{"compound": "monoclinic Lu3LiNa2S6", "space_group": "C2/m, monoclinic", "method": "DFT-r2SCAN", "hole effective mass (harmonic mean over directions) [m_e]": 0.534, "highest Gamma-point phonon wavenumber of the calculated cell [1/cm]": 293.5, "LiLuS2–NaLuS2 mixing energy (R-3m endmembers as reference) [meV atom⁻¹]": 8.161}
{"compound": "monoclinic Ga2Al2N3P", "space_group": "Cm, monoclinic", "method": "r²SCAN+D3(BJ)-ATM", "hole effective mass (harmonic mean over directions) [m_e]": 0.364, "Ga4N3P–Al4N3P mixing energy (Cm endmembers as reference) [meV atom⁻¹]": -30.99}
{"compound": "monoclinic K2SiF2Cl4", "space_group": "C2/m, monoclinic", "method": "WC", "remark": "doubtful", "hole effective mass (harmonic mean over directions) [m_e]": 1.394}
{"compound": "Ag2HgGeSe4", "space_group": "I-42m", "method": "TASK", "hole effective mass (harmonic mean over directions) [m_e]": 0.163}
{"compound": "Ca3Li2Zn2P4", "space_group": "P-3m1", "method": "DFT (LDA)", "hole effective mass (harmonic mean over directions) [m_e]": 0.266}
{"compound": "orthorhombic ordered Mg0.25Cd0.75Se0.5Te0.5", "space_group": "Amm2, orthorhombic", "method": "DFT-r2SCAN", "hole effective mass (harmonic mean over directions) [m_e]": 0.289}
{"compound": "monoclinic ordered BiSbSe0.5Te2.5", "space_group": "C2/m, monoclinic", "method": "r²SCAN+D4", "hole effective mass (harmonic mean over directions) [m_e]": 0.174, "Sb4SeTe5–Bi4SeTe5 mixing energy (C2/m endmembers as reference) [meV atom⁻¹]": 6.411}
{"compound": "SrMg2H6", "space_group": "P-31m", "method": "LDA (VWN)", "remark": "doubtful", "hole effective mass (harmonic mean over directions) [m_e]": 0.843}
{"compound": "rhombohedral InBAl3N5", "space_group": "R3m, rhombohedral", "method": "DFT-PBEsol", "hole effective mass (harmonic mean over directions) [m_e]": 0.683}
{"compound": "monoclinic Al2Sr2O5", "space_group": "C2/m, monoclinic", "method": "DFT-PBEsol", "remark": "doubtful", "hole effective mass (harmonic mean over directions) [m_e]": 2.126}
{"compound": "Li2ReBr6", "space_group": "R-3", "method": "DFT-PBEsol", "remark": "not the ground state; doubtful", "hole effective mass (harmonic mean over directions) [m_e]": 1.971}
{"compound": "tetragonal SnZrBa2N4", "space_group": "I-4, tetragonal", "method": "DFT-PBEsol", "hole effective mass (harmonic mean over directions) [m_e]": 0.952, "VRH shear modulus G [GPa]": 26.92, "E_VRH [GPa]": 72.76, "second-order elastic constant C11 [GPa]": 178.3, "second-order elastic constant C12 [GPa]": 67.93}
{"compound": "tetragonal HfPb2Se4", "space_group": "I4/mmm, tetragonal", "method": "MVS", "hole effective mass (harmonic mean over directions) [m_e]": 0.200}
{"compound": "orthorhombic MoMgO4", "space_group": "Cmcm, orthorhombic", "method": "TASK", "hole effective mass (harmonic mean over directions) [m_e]": 1.386}
{"compound": "monoclinic Al6OsFe2Ti2Hf", "space_group": "Cm, monoclinic", "method": "DFT-r2SCAN", "remark": "doubtful", "hole effective mass (harmonic mean over directions) [m_e]": 0.735}
{"compound": "rhombohedral ordered PbHf0.5Ti0.5O3", "space_group": "R3, rhombohedral", "method": "LAK", "hole effective mass (harmonic mean over directions) [m_e]": 0.632}
{"compound": "rhombohedral TaInF6", "space_group": "R-3, rhombohedral", "method": "DFT-r2SCAN", "remark": "doubtful", "hole effective mass (harmonic mean over directions) [m_e]": 1.207}
{"compound": "monoclinic AlCdAgTe3", "space_group": "Cm, monoclinic", "method": "DFT-PBEsol", "remark": "doubtful", "hole effective mass (harmonic mean over directions) [m_e]": 0.169}
{"compound": "monoclinic BeMgGe2As2P2", "space_group": "C2, monoclinic", "method": "optPBE-vdW", "hole effective mass (harmonic mean over directions) [m_e]": 0.219, "MgBeGe2P4–MgBeGe2As4 mixing energy (I-4 endmembers as reference) [meV atom⁻¹]": 5.638}
{"compound": "cubic HgKCsTe", "space_group": "F-43m, cubic", "method": "DFT-r2SCAN", "hole effective mass (harmonic mean over directions) [m_e]": 0.904}
{"compound": "monoclinic ordered CdSiAs0.5P1.5", "space_group": "C2, monoclinic", "method": "mBJ", "hole effective mass (harmonic mean over directions) [m_e]": 0.351}
{"compound": "trigonal Al2GaNP2", "space_group": "P3m1, trigonal", "method": "TASK", "hole effective mass (harmonic mean over directions) [m_e]": 0.337}
{"compound": "orthorhombic Al3PAs2", "space_group": "Imm2, orthorhombic", "method": "rMS-RPBEl", "hole effective mass (harmonic mean over directions) [m_e]": 0.342}
{"compound": "orthorhombic B4Se4ClF3", "space_group": "Amm2, orthorhombic", "method": "r²SCAN+D3(BJ)", "hole effective mass (harmonic mean over directions) [m_e]": 0.797, "highest Gamma-point phonon wavenumber of the calculated cell [1/cm]": 1363, "BSeF–BSeCl mixing energy (Amm2 endmembers as reference) [meV atom⁻¹]": 4.089}